Simulation summary

crystal, space group, functional, calculated energy gap [eV]
monoclinic Cd₂Si₂SbPAs₂, C2, DFT (r2SCAN), 0.9